Calculated properties

compound  space group  case  functional  remark  result
a free-standing (010) film of 6 cation layers cut from polar orthorhombic (Pca21) ZrO2  -  polar axis c, with 1 × (O replaced by 2 F) on each face per 27 Å² cell  HSE06 on r2SCAN+rVV10 geometries  not checked against measurements; the bare film is only metastable  E_sub per substitution of 2 F for one O on the pristine slab, using HF and producing H2O (negative when energetically favoured) -2.429 eV; ionisation energy minus that of the adsorbate-free film (taken from the bulk valence band edge, mean of both sides) 1.29 eV
a free-standing (101) film of 6 cation layers cut from tetragonal (P42/nmc) Hf0.5Zr0.5O2  -  indexed on a 3.6 × 3.6 × 5.2 Å cell, Hf and Zr in alternate planes, with 2 H2O taken up on each face, doped with 2 La for Hf and 1 O vacancy per 45 Å² cell, dopants in the second cation layer at the face with the higher vacuum level before doping  one-shot HSE06 on r2SCAN+rVV10 orbitals and geometries  not checked against measurements  La solution energy with hexagonal La2O3 as reactant and monoclinic HfO2 as product -0.272 eV per La
Pd2Si (palladium silicide)  P-62m  Ti impurity, chemical-potential range limited by precipitation of the pure elements or by vacancies forming spontaneously, without other compounds as competing phases  optB86b-vdW on r2SCAN geometries  not checked against measurements  equilibrium interstitial diffusion activation energy Q in the Pd-rich limit, measured from its lowest-energy site 4.06 eV; equilibrium interstitial diffusion activation energy Q in the Si-rich limit, measured from its lowest-energy site 3.45 eV
trimethylsilylated α-cristobalite SiO2(101) (2.4 OSiMe3/nm², 2.4 OH/nm²)  -  Cl atom (in Cl2Si; bonded to Si; one of 2 alike) of reacted SiCl2 (turned into CH3Cl2Si (with CH3 from the slab, on Si)), θ = 0.61 nm⁻²  r2SCAN+rVV10  one of several forms of this termination; other products may be lower  r(Cl-Si) 2.07 Å; height relative to the topmost heavy atom of the surface before adsorption -2.1 Å
interstitial H near the interface of orthorhombic HfO2(100) on amorphous SiO2  -  6.4 Å into the amorphous SiO2 from interface 1, bonded to 1 O at charge +1, bonded to 1 Si at charge -1  r2SCAN  one site in one model; the H stays a proton, with its electrons on the stack's own atoms; its depth differs with its charge; the same calculation in HSE06 missed its lab check  effective correlation energy U_eff at charge state 0 -0.86 eV
gas-phase ion-pair formation e⁻ + TaF4(SMe) → TaF3(SMe)⁺ + F⁻ + e⁻  -  -  CCSD(T)//ωB97X-D3(BJ)  not checked against measurements  minimum energy thermochemically required for the reaction at 0 K 9.60 eV
the reaction HfBr* → Hf* + Br* on Hf/N-terminated HfN(100)  -  -  rev-vdW-DF2  this method missed its lab check  forward activation barrier from the adsorbed reactant 0.63 eV
Re (rhenium)  P63/mmc  freestanding [2-1-10]-oriented nanowire, 0.97 nm in diameter,, longitudinal transport at 300 K, 14 atoms per period  r2SCAN  not checked against measurements  ballistic conductance G_b with E_F shifted by -0.2 eV 12.7 G₀; ballistic conductance G_b with E_F shifted by -0.1 eV 12.8 G₀; ballistic conductance G_b with E_F shifted by +0.1 eV 12.6 G₀; ballistic conductance G_b with E_F shifted by +0.2 eV 12.6 G₀
reaction TiCpCl3(g) + 1/2 Si2Cl6(g) + 7/2 H2(g) → TiSi(s) + CpH(g) + 6 HCl(g)  -  -  rev-vdW-DF2  this method missed its lab check, putting depositions too far uphill  ΔE_rxn (electronic) 5.47 eV; free energy change of the reaction at 200 °C, 1 bar of each gas 4.02 eV; free energy change of the reaction at 300 °C, 1 bar of each gas 3.72 eV; free energy change of the reaction at 400 °C, 1 bar of each gas 3.42 eV
Al(111) (clean)  -  band of the antisymmetric Al-F stretch of F bonded to two Al (one mode per cell) at the reacting site after the step MoF6 → MoF5* + F*, 1.1 nm² surface cell  PBEsol  the product may have lower forms  ⟨d⟩ of the stretching bonds 1.902 Å
GaN (gallium nitride)  P63mc  knocked-on gallium atom, wurtzite, PKA bonded to 4 N, 192-atom supercell at 0 K, launched toward a bonded neighbor about 3° off that bond axis, 3° from the direction to a bonded neighbor, 108° from the c axis, impact parameter 0.1 Å with the N atom 1.9 Å ahead  r2SCAN molecular dynamics  -  highest kinetic energy reached by any atom except the primary knock-on atom after a recoil of 11.9 eV 4.0 eV; highest kinetic energy reached by any atom except the primary knock-on atom after a recoil of 14.3 eV 5.0 eV; highest kinetic energy reached by any atom except the primary knock-on atom after a recoil of 17.2 eV 6.3 eV; highest kinetic energy reached by any atom except the primary knock-on atom after a recoil of 20.6 eV 7.9 eV; highest kinetic energy reached by any atom except the primary knock-on atom after a recoil of 24.8 eV 9.8 eV; highest kinetic energy reached by any atom except the primary knock-on atom after a recoil of 27.1 eV 10.9 eV
the reactant complex of the gas-phase ligand exchange Co(CH2CHCH2)(CO)3 + AlH(CH3)2 → CoH(CO)3 + Al(CH2CHCH2)(CH3)2  -  singlet  ωB97X-D3(BJ)  -  Al-C bond distance (bond that forms during the reaction) 3.07 Å; Al–C Mayer BO (bond made in the reaction) 0.04